Simulation summary

amorphous SiO2 surface with 4.1 OH groups per nm², band of the wag of CH2 bonded to C and N (one mode per cell) at the reacting site after the step (O)2Hf(NEtMe)2* + H2O → (O)2Hf(NEtMe)(OH)* + HNEtMe (earlier: Hf(NEtMe)4 binds at O-H and loses NEtMe as HNEtMe, then the grafted group loses NEtMe as HNEtMe to another O-H), lateral cell size 1.5 nm² by r2SCAN+rVV10 (remark: such values missed their lab check in r2SCAN+rVV10; one small patch, and a learned potential made the glass; the product may have lower forms) => band position (harmonic approximation) 1366 cm-1
β-Si3N4(10-10) with NH2 and NH coverages of 4.5 and 4.5 nm⁻², band of the antisymmetric C-H stretch of CH3 bonded to N (the 2nd highest in wavenumber of 3 such; 4 modes per cell) at the reacting site after the step N-H* + Hf(NMe2)4 → N-Hf(NMe2)3* + HNMe2, lateral cell size 1.3 nm² by r2SCAN+rVV10 (remark: such values missed their lab check in r2SCAN+rVV10; the product may have lower forms) => ω_harm (intensity-weighted mean) 2947 cm-1, fundamental frequency in the Morse oscillator model 2817 cm-1, harmonic frequency ω of the deuterated analog (D for H) 2181 cm-1
amorphous InGaZnO4 with 6.9 OH per nm², band of the Ga-O stretch of OH bonded to Ga (one mode per cell) at the reacting site after the step O-SiH3* + H2O → O-SiH2(OH)* + H2 (earlier: SiH3(NiPr2) binds at O-H and loses NiPr2 as HNiPr2), 1.2 nm² cell by PBEsol (remark: such values missed their lab check in r2SCAN+rVV10; one small patch, and a learned potential made the glass; the product may have lower forms) => band position (harmonic approximation) 583 cm-1
amorphous HfO2 surface with 6.7 OH groups per nm², band of the O-H stretch of OH bonded to two Hf (one mode per cell) at the reacting site before the step O-H* + SiMe3(NMe2) → O-SiMe3* + HNMe2, lateral cell size 1.2 nm² by PBEsol (remark: such values missed their lab check in r2SCAN+rVV10; one small patch, and a learned potential made the glass) => band position (harmonic approximation) 3752 cm-1